{"compound": "half-Heusler PdYSb", "method": "MS1", "V/N [Å³/atom]": 23}
{"compound": "Al2Ga3N4Sb", "space_group": "#160", "method": "SevenNet-l3i5 (machine-learned potential)", "G_VRH [GPa]": 39.70, "isotropic Young's modulus in the Voigt–Reuss–Hill (VRH) scheme [GPa]": 105.9, "C11 [GPa]": 226.1, "C12 [GPa]": 91.69, "C13 [GPa]": 45.16, "C33 [GPa]": 163.6}
{"compound": "V2WTaGe2", "space_group": "#99", "method": "PBEsol", "V/N [Å³/atom]": 15}
{"compound": "PbSc2", "space_group": "#194", "method": "PBEsol", "V/N [Å³/atom]": 23}